Computed values

When FeNi2Pt [Pmma] is calculated with EAM (force field) (remark: without LO-TO splitting), the highest-frequency Γ mode without LO–TO splitting is 290 cm-1.
When BInNP [P3m1] is calculated with revPBE+D3(BJ), the cell volume per atom is 14 Å³ per atom.
When BaO6PbZr2 [Pmm2] (uniaxially strained by +1.6% along [001], zero transverse strain) is calculated with PBE, the strain energy per atom is 1.938 meV per atom and the uniaxial stress (tension positive) is 2.365 GPa.
When Nb2P3Ta [Immm] is calculated with r2SCAN, the formation energy from the elements is -0.6 eV/atom.
When ordered In0.75Ga0.25As [P-43m] is calculated with PET-OMAD-S (machine-learned potential), the cell volume per atom is 27 Å³ per atom.
When hexagonal Mg2Ni [P6222] (+1% biaxial strain in the (11-20) plane, other dimensions held) is calculated with PBEsol, the mean nearest-neighbour distance is 2.630 Å, the d_min(Ni–first shell) is 2.570 Å and the longest Ni–neighbour distance in the first coordination sphere is 2.675 Å.
When Cu2NiZn [P4/mmm] (under uniaxial strain of -1.5% in the [001] direction) is calculated with PBE (remark: without LO-TO splitting), the highest-frequency Γ mode without LO–TO splitting is 247 cm-1.
We ran PBE on AuGaSe2 [P3m1] (in the AuInSe2 lattice) and found that its DOS within ~0.2 eV of EF is 0.235 states/eV per atom.
When germanium(IV) nitride [Fd-3m] (in the Si3N4 lattice) is calculated with PBE, the bulk modulus K is 481 GPa. Measurements on unstrained Ge3N4 (γ, spinel, Fd-3m) find a bulk modulus of 295 GPa (equation of state).
When AlB2GaN4 [Cm] is calculated with MACE-MPA-0 (machine-learned potential), the cell volume per atom is 8 Å³ per atom.
When zinc-blende ruthenium nitride is calculated with LDA, the cell volume per atom is 11 Å³ per atom.
We ran PBE on MoZn3 [Pm-3m] and found that its computed band gap Eg is 0.0 eV.